formula & space group & case & theory & energy relative to the unstrained cell [meV/atom] & mean in-plane stress, positive in tension [GPa] \\
\hline
InAlO3 & R3m & -1.5% biaxial strain in the (0001) plane & PET-OMAD-S+D3(BJ) (machine-learned potential) & 5.644 & -5.772 \\